Simulation summary

crystal & system & theory & remark & result \\
\hline
the reaction Rh(EtCp)(CO)2* → Rh(cyclo[C(CHCH3)CHCHCHCH])(CO)2* + H* on Rh(111) precovered with 10.2 H per nm² & 1.57 nm² cell & harmonic transition-state theory on r2SCAN+rVV10//rev-vdW-DF2 & the same calculation in rev-vdW-DF2 missed its lab check on clean surfaces' barriers; the slab's lower magnetic state isn't used; may be too fast, as any rise to the separated fragments isn't counted & log10 kf(200 °C) in s⁻¹ 8.8; log10 kf(300 °C) in s⁻¹ 9.5; log10 kf(400 °C) in s⁻¹ 10.0; log10 of the unblocked reaction probability per gas-surface encounter at 300 °C (no blocking by the layer) 0.0 \\
bond scission in HCOOH* to give HCO* and OH* on Ir(111) with a pre-existing CO adlayer of density 7.8 nm⁻² & slab area 1.03 × 10⁻¹⁴ cm² per cell & harmonic transition-state theory on r2SCAN+rVV10//rev-vdW-DF2 & the same calculation in rev-vdW-DF2 missed its lab check on clean surfaces' barriers; the layer rearranges into a higher form than its reference, and a lower one may exist & log10 kf(200 °C) in s⁻¹ 6.1; log10 kf(300 °C) in s⁻¹ 7.2; log10 kf(400 °C) in s⁻¹ 7.9; log10 of the backward rate constant in site⁻¹ s⁻¹ at 300 °C and unit coverages 10.2 \\
elementary step HCOOH* → CHOH* + O* on Cl-covered Mo(321) with 7.2 preadsorbed Cl atoms per nm² & slab area 1.11 × 10⁻¹⁴ cm² per cell & harmonic transition-state theory on rev-vdW-DF2 & this method missed its lab check on clean surfaces' barriers; the layer rearranges into a higher form than its reference, and a lower one may exist & log10 kf(200 °C) in s⁻¹ 9.9; log10 kf(300 °C) in s⁻¹ 10.5; log10 kf(400 °C) in s⁻¹ 10.9; log10 of the backward rate constant in site⁻¹ s⁻¹ at 300 °C and unit coverages 1.2 \\
*MoO2I → *MoO2 + *I on Mo5Si3(110) (Si-terminated) & - & harmonic transition-state theory on rev-vdW-DF2 & this method missed its lab check on barriers; an earlier saddle may be higher; no saddle, and the path may rise further & log10 kf(200 °C) in s⁻¹ 9.9; log10 kf(300 °C) in s⁻¹ 10.4; log10 kf(400 °C) in s⁻¹ 10.8; log10 of the backward rate constant in site⁻¹ s⁻¹ at 300 °C and unit coverages 10.4 \\
reaction Si3H8* → SiH3SiH2* + SiH3* on Si-terminated CoSi2(111) precovered with 1.3 iPr-amd per nm² & 1.49 nm² cell, iPr-amd: N,N'-diisopropylacetamidinate & harmonic transition-state theory on rev-vdW-DF2 & this method missed its lab check on clean surfaces' barriers; a lower path, on which other bonds change too, may exist; only an estimate, as no saddle converged & log10 kf(200 °C) in s⁻¹ 5.0; log10 kf(300 °C) in s⁻¹ 6.1; log10 kf(400 °C) in s⁻¹ 6.9; log10 of the backward rate constant in site⁻¹ s⁻¹ at 300 °C and unit coverages -3.3; log10 of the unblocked reaction probability per gas-surface encounter at 300 °C (no blocking by the layer) -7.3 \\
reaction Mo(N(CH3)2)4* → Mo(CH3NCH2)(N(CH3)2)3* + H* on Si-terminated tetragonal MoSi2(112) precovered with 4.8 H per nm² & slab area 1.65 × 10⁻¹⁴ cm² per cell & harmonic transition-state theory on r2SCAN+rVV10//rev-vdW-DF2 & the same calculation in rev-vdW-DF2 missed its lab check on clean surfaces' barriers; the surface itself rearranges; may be too fast, as any rise to the separated fragments isn't counted & log10 kf(200 °C) in s⁻¹ 5.1; log10 kf(300 °C) in s⁻¹ 6.6; log10 kf(400 °C) in s⁻¹ 7.6 \\
HCOOH* → COOH* + H* on Ru(0001) at a MeCp precoverage of 1.9 nm⁻² & slab area 1.59 × 10⁻¹⁴ cm² per cell & harmonic transition-state theory on optB88-vdW//rev-vdW-DF2 & the same calculation in rev-vdW-DF2 missed its lab check on clean surfaces' barriers & log10 kf(200 °C) in s⁻¹ 9.9; log10 kf(300 °C) in s⁻¹ 10.4; log10 kf(400 °C) in s⁻¹ 10.7; log10 of the backward rate constant in site⁻¹ s⁻¹ at 300 °C and unit coverages 2.7 \\
surface reaction cyclo[CH2CH2CH2CH2CH2]* → cyclo[CH2CH2CH2CH2CH]* + H* over the Al-terminated (100) plane of NiAl & - & harmonic transition-state theory on r2SCAN+rVV10//rev-vdW-DF2 & the same calculation in rev-vdW-DF2 missed its lab check on barriers & log10 kf(200 °C) in s⁻¹ 4.5; log10 kf(300 °C) in s⁻¹ 5.7; log10 kf(400 °C) in s⁻¹ 6.6; log10 of the backward rate constant in site⁻¹ s⁻¹ at 300 °C and unit coverages -0.6; log₁₀ of the surface reaction probability per collision from the gas phase at 300 °C -6.6 \\
surface reaction TiCl4* → TiCl3* + Cl* on the silicon-terminated (111) face of C54-phase TiSi2 at an initial CH3 coverage of 8.8 per nm² & slab area 1.36 × 10⁻¹⁴ cm² per cell & harmonic transition-state theory on optB88-vdW//rev-vdW-DF2 & the same calculation in rev-vdW-DF2 missed its lab check on clean surfaces' barriers; the surface itself rearranges; an adsorbed state may be short-lived; may include a further rebuilding of the surface; may be too fast, as any rise to the separated fragments isn't counted & log10 kf(200 °C) in s⁻¹ -5.2; log10 kf(300 °C) in s⁻¹ -2.1; log10 kf(400 °C) in s⁻¹ 0.0 \\
Al(CH3CH(CH2)CH3)2(acac)* → Al(CH3CH(CH2)CH3)2* + acac* on the Al/Ru-terminated RuAl(110) surface & acac: acetylacetonate & harmonic transition-state theory on rev-vdW-DF2 & this method missed its lab check on barriers; the barrier may be too low, as DFT didn't follow the whole path; DFT didn't follow the whole path & log10 kf(200 °C) in s⁻¹ 3.1; log10 kf(300 °C) in s⁻¹ 5.0; log10 kf(400 °C) in s⁻¹ 6.4; log10 of the backward rate constant in site⁻¹ s⁻¹ at 300 °C and unit coverages 6.5; log₁₀ of the surface reaction probability per collision from the gas phase at 300 °C 0.0 \\
reaction Hf(NH2)CpCl* + H* → Hf(NH2)(Cp)* + HCl* on Hf/N-terminated HfN(100) & - & harmonic transition-state theory on optB88-vdW//rev-vdW-DF2 & the same calculation in rev-vdW-DF2 missed its lab check on barriers; freeing the products takes more than this barrier; probably too high; only an estimate, as no saddle converged; a reactant or product has no intact minimum & base-10 logarithm of the per-site forward rate constant in s⁻¹ at 200 °C and unit coverages -16.6; base-10 logarithm of the per-site forward rate constant in s⁻¹ at 300 °C and unit coverages -11.2; base-10 logarithm of the per-site forward rate constant in s⁻¹ at 400 °C and unit coverages -7.4 \\
decomposition of CH3NCHC(CH2)OH* into CH3NCHC(CH2)O* and H* over Ni/Si-terminated NiSi(010) (lattice constants ordered b < a < c) & - & harmonic transition-state theory on r2SCAN+rVV10//rev-vdW-DF2 & the same calculation in rev-vdW-DF2 missed its lab check on barriers & log10 kf(200 °C) in s⁻¹ 11.4; log10 kf(300 °C) in s⁻¹ 11.8; log10 kf(400 °C) in s⁻¹ 12.0; log10 of the backward rate constant in site⁻¹ s⁻¹ at 300 °C and unit coverages 1.7; log₁₀ of the surface reaction probability per collision from the gas phase at 300 °C 0.0 \\